Computed values

At the r²SCAN level, a La3PtCl3(1 1 0) slab [I4_132] shows a non-dissociative CH4 adsorption energy with the r2SCAN functional of -0.22 eV.
According to r²SCAN, a BaMg6Zn4(10-10) slab [P-6m2] has a non-dissociative CH4 adsorption energy with the r2SCAN functional of -0.14 eV.
According to r²SCAN, a La4Ag3Ga(1 0 4) slab [P4/mmm] has a non-dissociative CH4 adsorption energy with the r2SCAN functional of -0.16 eV.
According to r²SCAN, the (012) surface of AgInTeSe [I212121] has a non-dissociative CH4 adsorption energy with the r2SCAN functional of -0.09 eV.
At the r²SCAN level, a PrAuGa2(02-21) slab [R-3m] shows a non-dissociative CH4 adsorption energy with the r2SCAN functional of -0.29 eV.
At the r²SCAN level, a Cu2HgGeSe3S(0 1 0) slab [Cm] shows a non-dissociative CH4 adsorption energy with the r2SCAN functional of -0.11 eV.
At the r²SCAN level, a Sc3MgAl(0 1 0) slab [Cmcm] shows a non-dissociative CH4 adsorption energy with the r2SCAN functional of -0.12 eV.
At the r²SCAN level, the (112) surface of YCuSb2 [P4/nmm] shows a non-dissociative CH4 adsorption energy with the r2SCAN functional of -0.24 eV.
At the r²SCAN level, a CuGeAsS(0001) slab [R3m] shows a non-dissociative CH4 adsorption energy with the r2SCAN functional of -0.07 eV.
According to r²SCAN, a rhenium triboride(10-10) slab [P-6m2] has a non-dissociative CH4 adsorption energy with the r2SCAN functional of -0.25 eV.
At the r²SCAN level, a VSiO3(1 1 0) slab [C2/c] shows a non-dissociative CH4 adsorption energy with the r2SCAN functional of -0.33 eV.
According to r²SCAN, the (0001) surface of Ca2Zn17 [R-3m] has a non-dissociative CH4 adsorption energy with the r2SCAN functional of -0.17 eV.
According to r²SCAN, a MnP-type platinum monogermanide(0 1 0) slab has a non-dissociative CH4 adsorption energy with the r2SCAN functional of -0.06 eV.
According to r²SCAN, a Hf6Os7Al16(1 1 1) slab [Fm-3m] has a non-dissociative CH4 adsorption energy with the r2SCAN functional of -0.22 eV.
At the r²SCAN level, a Ga5As3Te3(1 3 2) slab [Pmm2] shows a non-dissociative CH4 adsorption energy with the r2SCAN functional of -0.06 eV.
At the r²SCAN level, a SrZn(1 0 1) slab [Pnma] shows a non-dissociative CH4 adsorption energy with the r2SCAN functional of -0.11 eV.